DFT results

Task: estimate the r2SCAN+rVV10 result for beta-ZnP$_2$.
Answer: magnetic moment per atom 0.00 μ_B/atom